Computed values

DFT (PBEsol) gives tetragonal CuInSnTe4 (I-4) (remark: doubtful: the gap is so narrow that the bands may be inverted) a hole mass (harmonic mean over directions) of 0.087 m_e.
EV93 predicts that monoclinic Y2Bi4O9 (C2/m) (remark: doubtful) has a hole mass (harmonic mean over directions) of 2.623 m_e.
DFT (LDA) gives monoclinic Cd3ZnSe3Te (Pm) a calculated smallest direct gap of 0.411 eV.
CAM-B3LYP predicts that zinc-blende GaN (uniaxial strain ∥ [110]: +0.8%) has a calculated band gap of 6.02 eV. When unstrained GaN (zincblende, F-43m) is measured, the band gap is 3.3 eV (0 K).